Simulation summary

Compound  System  Method  Remark  Result
freestanding Hf0.5Zr0.5O2 membrane with (001) faces and 6 cation layers, derived from the polar oIII polymorph (Pca2_1)  polar axis c, Hf and Zr in alternate planes, 1×2 cell, with 2 × (OH⁻ added on the positive face and H⁺ added on the negative face), doped with 2 La for Hf and 1 O vacancy per 53 Å² cell, dopants in the outermost cation layer at the polarization's negative face  r²SCAN+rVV10  not checked against measurements  E_sol (from h-La2O3, releasing m-HfO2) -0.751 eV per La
freestanding (101)-oriented tetragonal HfO2 (P42/nmc) thin film with a thickness of 6 cation layers  indexed on a 3.6 × 3.6 × 5.2 Å cell, 1×2 cell, bare, doped with 2 La for Hf and 1 O vacancy per 89 Å² cell, dopants in the outermost cation layer  PBEsol on r²SCAN+rVV10 geometries  not checked against measurements; the doped film is only metastable  E_sol (from h-La2O3, releasing m-HfO2) -1.629 eV per La; doping-induced change in the vacuum level difference (dopant-side surface minus opposite surface) -0.59 eV
a free-standing (-111) film of 6 cation layers cut from monoclinic (P21/c) ZrO2  bare, doped with 2 La for Zr and 1 O vacancy per 44 Å² cell, dopants in the outermost cation layer  LDA on r²SCAN+rVV10 geometries  not checked against measurements  E_sol (from h-La2O3, releasing m-ZrO2) -0.610 eV per La; doping-induced change in the vacuum level difference (dopant-side surface minus opposite surface) -1.46 eV